* wurtzite GaN in P63mc, Pt on Ga's site, charge +2, spin 1/2, about Cs symmetry, nucleus: Ga with 4 N at 1.92 to 2.01 Å, 3.28 Å from the atom with the most spin, mean of 2 alike: DD-PBE0 on HSE06 geometries (remark: the isotropic part lacks core polarization) Fermi contact term for ⁶⁹Ga 16.1 MHz, axial hyperfine coupling constant b of ⁶⁹Ga (with A∥ = a + 2b) 2.85 MHz
* zinc-blende gallium arsenide, complex formed by a Ga-site vacancy and B replacing Ga (VGa–BGa), charge -2, spin 1/2, about Cs symmetry, nucleus: Ga with 4 As at 2.45 to 2.49 Å, 5.76 Å from the atom with the most spin: DD-PBE0 on HSE06 geometries (remark: the isotropic part lacks core polarization) Fermi contact term for ⁶⁹Ga 33.1 MHz, axial hyperfine coupling constant b of ⁶⁹Ga (with A∥ = a + 2b) 5.23 MHz
* beta-Ga2O3 in C2/m, In on Ga's site next to Mg on Ga's site, charge +1, spin 1, on the Ga site with 6 O at a mean 2.00 Å and the Ga site with 6 O at a mean 2.00 Å, about C1 symmetry, nucleus: Ga with 6 O at 1.93 to 2.10 Å, 4.93 Å from the atom with the most spin: PBEsol on HSE06 geometries (remark: the isotropic part lacks core polarization) Fermi contact term for ⁶⁹Ga -21.5 MHz, axial hyperfine coupling constant b of ⁶⁹Ga (with A∥ = a + 2b) 0.20 MHz